Calculated properties

wurtzite Al$_{0.75}$Sc$_{0.25}$N doped with 8.33% Y on the cation sites, (0001) growth plane, +2% biaxial strain, disorder represented by a single quasi-random Al$_{32}$Sc$_{12}$Y$_4$N$_{48}$ supercell
functional: r²SCAN+rVV10
mean Born effective charge of Al (perpendicular to c): 2.64 e
mean Born effective charge of Al (along c): 2.78 e
mean Born effective charge of Y (perpendicular to c): 3.17 e
mean Born effective charge of Y (along c): 3.42 e
mean Born effective charge of Sc (perpendicular to c): 2.98 e
mean Born effective charge of Sc (along c): 3.37 e

wurtzite Al$_{0.83}$Sc$_{0.17}$N doped with 8.33% Gd on the cation sites, relaxed lattice parameters and positions (zero stress), one Al$_{36}$Sc$_8$Gd$_4$N$_{48}$ SQS, no configurational averaging
functional: r²SCAN+rVV10
mean Born effective charge of Al (perpendicular to c): 2.62 e
mean Born effective charge of Al (along c): 2.73 e
mean Born effective charge of Gd (perpendicular to c): 3.06 e
mean Born effective charge of Gd (along c): 3.34 e
mean Born effective charge of Sc (perpendicular to c): 3.03 e
mean Born effective charge of Sc (along c): 3.30 e

wurtzite AlN co-doped with Zn (16.7% of cation sites) and Hf (16.7% of cation sites), (0001) growth plane, 0% biaxial strain, disorder represented by a single quasi-random Al$_{32}$Zn$_8$Hf$_8$N$_{48}$ supercell
functional: r²SCAN+rVV10
mean Born effective charge of Al (perpendicular to c): 2.63 e
mean Born effective charge of Al (along c): 2.76 e
mean Born effective charge of Zn (perpendicular to c): 1.83 e
mean Born effective charge of Zn (along c): 1.96 e
mean Born effective charge of Hf (perpendicular to c): 3.62 e
mean Born effective charge of Hf (along c): 4.10 e

m-HfO$_2$ (space group P21/c) with substitutional Al at 6.25% and Ti at 3.12% of cation sites plus charge-compensating vacancies at 1.56% of O sites, relaxed lattice parameters and positions (zero stress), one Hf$_{29}$Al$_2$TiO$_{63}$ SQS, no configurational averaging
functional: r²SCAN+rVV10
mean Born effective charge of Al: 3.30 e
mean Born effective charge of Hf: 5.10 e
mean Born effective charge of Ti: 5.11 e
mean Born effective charge of O: -2.53 e

Al,Si-codoped polar orthorhombic (Pca2_1) Hf$_{0.5}$Zr$_{0.5}$O$_2$ with Al on 12.5% and Si on 6.25% of the cation sites and compensating vacancies on 3.12% of the O sites, relaxed lattice parameters and positions (zero stress), one Hf$_{13}$Zr$_{13}$Al$_4$Si$_2$O$_{62}$ SQS, no configurational averaging
functional: r²SCAN+rVV10
remark: the polar phase is strongly distorted
mean Born effective charge of Al: 3.41 e
mean Born effective charge of Hf: 5.10 e
mean Born effective charge of Zr: 5.22 e
mean Born effective charge of Si: 3.85 e
mean Born effective charge of O: -2.51 e

P42/nmc tetragonal HfO$_2$, Al on 6.25% of cation sites, compensating O vacancies on 1.56% of O sites, in-plane lattice fixed to the polar phase's (111) plane at -1% biaxial strain, most stable orientation of this phase, one Hf$_{30}$Al$_2$O$_{63}$ special quasirandom structure
functional: r²SCAN+rVV10
remark: the tetragonal cell is distorted, and is tetragonal only on average
mean Born effective charge of Al: 3.09 e
mean Born effective charge of Hf: 5.16 e
mean Born effective charge of O: -2.56 e

tetragonal P42/nmc phase of HfO$_2$ with Al on 6.25% of the cation sublattice, 1.56% of O sites vacant for charge compensation and a further 3.12% vacant without compensation, relaxed lattice parameters and positions (zero stress), one Hf$_{30}$Al$_2$O$_{61}$ SQS, no configurational averaging
functional: r²SCAN+rVV10
remark: the tetragonal cell is distorted, and is tetragonal only on average
mean Born effective charge of Al: 3.14 e
mean Born effective charge of Hf: 5.06 e
mean Born effective charge of O: -2.59 e

wurtzite AlN co-doped with Ca (16.7% of cation sites) and Hf (16.7% of cation sites), (0001) growth plane, -2% biaxial strain, disorder represented by a single quasi-random Al$_{32}$Ca$_8$Hf$_8$N$_{48}$ supercell
functional: r²SCAN+rVV10
mean Born effective charge of Al (perpendicular to c): 2.62 e
mean Born effective charge of Al (along c): 2.72 e
mean Born effective charge of Ca (perpendicular to c): 2.21 e
mean Born effective charge of Ca (along c): 2.23 e
mean Born effective charge of Hf (perpendicular to c): 3.53 e
mean Born effective charge of Hf (along c): 3.71 e